Simulation summary

| formula | space group | system | theory | remark | result |
|---|---|---|---|---|---|
| MgCd₅Te₆ | P4̄m2, tetragonal | Cl at the Te position (site 1 of 3), 1 in 12 | PBEsol+D3(BJ) | doubtful: it includes the strain energy of another functional's geometry | substitutional energy 0.28 eV |
| Ge₃N₄ (germanium nitride) | I4₁/amd, tetragonal | Fe at the Ge position (4-fold site), 1 in 12 | r2SCAN meta-GGA | - | total spin magnetic moment of the cell 4 Bohr magnetons; maximum atom-resolved spin moment 3.510 Bohr magnetons |
| GaAl₂As₃ | Pm, monoclinic | neutral As monovacancy (site 1 of 6), 24-atom cell | DD-RSH-CAM | - | calculated highest occupied to lowest unoccupied eigenvalue gap 0.000 eV |
| PdAu₆Sn | P6̄m2, hexagonal | - | r2SCAN+rVV10 | - | density of states N(E) averaged over approximately EF ± 0.4 eV 0.313 states/eV per atom |
| Zr₁₀Ga₃Bi₃ | P6̄2m, hexagonal | Ta at the Zr position (next to 3 Bi, 3 Ga and 2 Zr), 10% Ta | DFT (PBEsol) | - | density of states N(E) averaged over approximately EF ± 0.4 eV 0.647 states/eV per atom |
| Pd₂Si (palladium silicide) | P31m, trigonal | Sc at the Pd position (4-fold site), 1 in 18 | r2SCAN-L | doubtful: it includes the strain energy of another functional's geometry | substitutional energy 0.57 eV |
| MgLa₂Ni₃Sb₄ | P4̄m2, tetragonal | neutral Sb interstitial, 30-atom cell | r2SCAN+rVV10 | - | density of states N(E) averaged over approximately EF ± 0.4 eV 0.415 states/eV per atom |
| NiCu2Zn3 | P-3m1 | - | r2SCAN meta-GGA | - | density of states N(E) averaged over approximately EF ± 0.4 eV 0.338 states/eV per atom |
| CsRb2BiF6 | R3 | neutral H interstitial, 40-atom cell | DFT (PBEsol) | - | maximum atom-resolved spin moment 0.171 Bohr magnetons |
| Fe₅GaAl₂ | I4/mmm, tetragonal | - | optB88-vdW | - | density of states N(E) averaged over approximately EF ± 0.4 eV 1.023 states/eV per atom; electron spin polarization in an energy window around EF -26.91 %; maximum atom-resolved spin moment 2.125 Bohr magnetons |
| ordered Sn₀.₂₅Ge₀.₇₅S₀.₅Se₀.₅ | Cm, monoclinic | neutral Li interstitial, 32-atom cell | r2SCAN meta-GGA | - | calculated max. energy gap near EF 1.035 eV; calculated highest occupied to lowest unoccupied eigenvalue gap 0.000 eV |
| hcp nickel | P6₃/mmc, hexagonal | substitutional Fe, 1 in 36 | DFT (PBEsol) | - | substitutional energy -0.42 eV |